First-principles data

low-density amorphous InGaZnO$_4$ (5.53 g/cm³), O atom (of a hydroxyl; neighbours In at 2.12 Å (which has 6 O), In at 2.23 Å (5 O), In at 2.58 Å (5 O); H at 0.978 Å; 0.98 Å from the defect) at interstitial H (charge -1; as a hydroxyl; nearest metals Ga at 2.4 Å, In at 2.6 Å, In at 2.7 Å, Ga at 2.7 Å and Ga at 2.9 Å); HSE06 ΔSCF on r2SCAN geometries (remark: a learned potential made the glass; metals trap two of the electrons, and in HSE06 such forms are almost never as stable as charge +1; without the cell's charged background, about 0.2 eV higher per unit of positive charge); core-level O 1s binding-energy shift (relative to its element's mean in the defect-free film) 0.59 eV
initially bare Si(100), with buckled dimers (p(2×2)), after adsorbing 0.8 HF per nm², 1.18 nm² cell; r2SCAN+rVV10 (remark: this method missed its lab check on level shifts); highest occupied level of the slab (relative to vacuum) -5.46 eV; lowest unoccupied level of the slab (relative to vacuum) -4.90 eV
an O vacancy near the interface of Al2O3 on Al0.25Ga0.75N(0001), 0.8 Å into the amorphous Al2O3 from interface 1, the Ga face, (0001), of Al0.25Ga0.75N against Al2O3, total charge +1, reaction: H in the O vacancy → the vacancy + H on a nearby anion; HSE (remark: one path at one site in one model; not checked against measurements); forward barrier 1.99 eV; reverse barrier 0.70 eV; reaction energy (final less initial state) 1.28 eV
amorphous mixed oxide of indium, gallium and zinc in the atomic proportions 2:1:1, In atom (with a share of the trapped electrons; neighbours O at 2.18, 2.27, 2.27, 2.30 and 2.37 Å; nearest metal In at 3.07 Å; 2.76 Å from the defect) at interstitial H (charge -1; as a hydroxyl; nearest metals Ga at 2.5 Å, Ga at 2.6 Å, In at 2.8 Å, Ga at 3.1 Å and Ga at 3.1 Å); r²SCAN (remark: such values missed their lab check, which had only other elements; a learned potential made the glass; it may ionize in a larger cell; metals trap two of the electrons, and in HSE06 such forms are almost never as stable as charge +1; includes a lasting rearrangement of the glass); quadrupole coupling C_Q of ¹¹⁵In -168 MHz; field-gradient asymmetry η 0.24